Simulation summary

At the r²SCAN+U level, orthorhombic CaF₇NiY (#29) shows a magnetic moment of 0.0 μB/atom.
At the DFT-r2SCAN level, trigonal Ag₃O₃Sc (#164) shows a magnetic moment of 0.0 μB/atom.
According to DFT-r2SCAN, orthorhombic Ga₃NO₂ (#51) has a magnetic moment of 0.0 μB/atom.
According to DFT-r2SCAN, trigonal Fe₄Ge₃ (#164) (remark: the magnetic order is undecided) has a magnetic moment of 0.0 μB/atom.